Calculated properties

Within DFT (PBEsol), aluminium selenide in Pna2_1 (+1.6% [100] uniaxial strain, lateral dimensions fixed) is found to have a hole conductivity effective mass (directional harmonic mean) of 0.302 mₑ, a strain-induced change in total energy of 1.834 meV/atom and a uniaxial tensile stress (negative in compression) of 1.780 GPa.

Li9BiSb2 in Immm ((001) in-plane biaxial strain of +0.75%) was studied in SevenNet-l3i5 (machine-learned potential), where its strain-induced change in total energy equals 0.467 meV/atom and its average in-plane stress (σ_xx + σ_yy)/2 (tensile > 0) equals 0.544 GPa.

Within DFT (PBEsol), GaAlBP3 in Cm (with the lattice vectors of GaAlBAs3) is found to have a theoretical smallest direct gap of 1.220 eV.

Within DFT (r2SCAN), Sc5GaTe4 in I4/m (at a pressure of 0.5 GPa) is found to have a density of states N(E) averaged over approximately E_F ± 0.2 eV of 0.486 states/eV per atom.

Sr2LiO2I in R-3m was studied in SevenNet-l3i5 (machine-learned potential), where its single-crystal elastic constant C44 equals 13.38 GPa, its Poisson's ratio (Voigt–Reuss–Hill average) equals 0.312, its longitudinal sound speed in the polycrystalline material equals 4.199 km/s, its speed of sound (shear waves, polycrystal) equals 2.194 km/s and its Debye temperature from elastic constants equals 251.7 K.

Within DFT (PBEsol), Pt5AgSe in P4/mmm is found to have a formation energy from the elements of 0.06 eV atom⁻¹.

boron monoselenide in R-3m was studied in r2SCAN+D3(BJ), where its effective mass of electrons equals 0.33 mₑ.

Within DFT (PBEsol), BaAuZn2Ga in I4mm is found to have a lowest ω_opt(Γ) (< 0 if imaginary) of 51.67 cm^-1.

TiCo2Si6 in P-3m1 was studied in DFT-LDA, where its density of states N(E) averaged over approximately E_F ± 0.2 eV equals 0.361 states/eV per atom.

Within v2-sregTM, manganese tetraboride in Immm is found to have a density of states N(E) averaged over approximately E_F ± 0.2 eV of 0.117 states/eV per atom, a spin polarization P close to the Fermi level of -20.85 % and a largest local magnetic moment (spin contribution) of 0.616 μB.

L21 Ni2FeAl was studied in r2SCAN+SOC, where its magnetization M equals 0.91 μ_B/atom.

Within r2SCAN+rVV10, Mo2Pt2Se5Te3 in P3m1 is found to have an atomic volume of 23.3 A^3/atom.

Within r2SCAN+SOC, TaV3O8 in R-3 is found to have a density of states N(E) averaged over approximately E_F ± 0.4 eV of 0.356 states/eV per atom, a largest local magnetic moment (spin contribution) of 1.399 μB and a largest single-atom μ_orb (magnitude) of 0.027 μB.

KNaSr2Cl6 in R3 (ε_[11-20] = +2.25%, uniaxial) was studied in HSEsol, where its theoretical band-gap energy equals 6.46 eV.

Cr3Co in Pm-3n was studied in PET-OMat-S (machine-learned potential), where its lowest ω_opt(Γ) (< 0 if imaginary) equals 164.2 cm^-1.

In4SeS3 in Cm was studied in r2SCAN+D3(BJ), where its theoretical smallest direct gap equals 0.971 eV.

Within DFT (r2SCAN), FeAlPb in I4mm (remark: doubtful: two programs disagree under PBEsol) is found to have an atomic volume of 19.0 A^3/atom.

Within DFT (r2SCAN), HgAs2 in Pna21 (on the lattice of ZnAs2) is found to have a hole conductivity effective mass (directional harmonic mean) of 0.303 mₑ.

Within DFT (PBEsol), In2GaN3 in P-4m2 is found to have a single-crystal elastic constant C44 of 92.34 GPa, a Poisson's ratio (Voigt–Reuss–Hill average) of 0.311, an empirically estimated Vickers hardness of 9.751 GPa, a longitudinal sound speed in the polycrystalline material of 5.912 km/s, a speed of sound (shear waves, polycrystal) of 3.095 km/s and a Debye temperature from elastic constants of 427.5 K.

NiAg2In3 in P3m1 was studied in DFT (r2SCAN), where its density of states N(E) averaged over approximately E_F ± 0.2 eV equals 0.377 states/eV per atom.

YAl in Cmcm was studied in BEEF-vdW, where its formation energy from the elements equals -0.42 eV atom⁻¹.

TiVCSi in P-3m1 (ε_[0001] = -2.4%, uniaxial) was studied in AM05, where its atomic volume equals 11.6 A^3/atom.

PtSnSe3 in C2/m (shear strain of +3.6% between the [100] and [010] directions) was studied in rev-vdW-DF2, where its effective mass of electrons equals 0.24 mₑ.

Within DFT (PBEsol), Ba2CdO3 in Pnma is found to have an effective mass of electrons of 0.36 mₑ.